Computed values

Crystal	Symmetry	Case	Functional	Remark	Density of electronic states g(E) within roughly 0.2 eV on either side of the Fermi level [states/eV per atom]
HfTaB4	P6/mmm, hexagonal	(11-20) surface plane, 6.2 Å film	HSE	-	0.213
MgTi2Ir2	P4/mbm, tetragonal	-	r²SCAN	-	0.616
ScCu2Si	Cmcm, orthorhombic	(001) surface plane, 9.5 Å film	GGA-PBEsol	-	0.345
In3Se	R-3m, rhombohedral	(11-20) surface plane, 7.8 Å film	r²SCAN	doubtful	0.310
Zr3NbBi	C2/m	-	HSEsol	-	0.532
ZrTi2Se6	C2/m, monoclinic	2D slab, 1 layer	rVV10	-	0.274
Zr4PtAg	P4/mmm, tetragonal	(101) surface plane, 9.5 Å film	r²SCAN	-	0.798
BaGeAs	-	(11-20) slab, about 9 Å thick, with Al for the outermost As	MS1	-	0.482
body-centered cubic Sr	-	(111) surface plane, 10.8 Å film	GGA-PBEsol	-	1.405
In3AsSb2	Cmc21	(100) surface, 8.7 Å film	r²SCAN	-	0.278
Ti2Ni3Si4	Cmce, orthorhombic	(110) surface plane, 7.0 Å film	HSE	-	0.299
La6SbTe3S2	C2/m, monoclinic	(010) surface plane, 13.0 Å film	r2SCAN+SOC	-	0.531